Computed values

Within HSE06, a single P atom adsorbed on a suspended 2H-MoSe2 monolayer (remark: the same atoms are lower as another defect; such sites, shapes and spins missed their lab check) is found to have a vertical distance of P above the outermost atomic plane, charge 0 of 2.13 angstrom, a net atomic charge of P from Bader analysis, charge state 0 of 0.05 e, a total magnetic moment (spin only) in charge state -1 of 0.0 Bohr magnetons, a nearest-neighbor distance of the P atom (to Se) in the -1 charge state of 2.09 angstrom, a vertical distance of P above the outermost atomic plane, charge -1 of 2.10 angstrom and a net atomic charge of P from Bader analysis, charge state -1 of -0.06 e.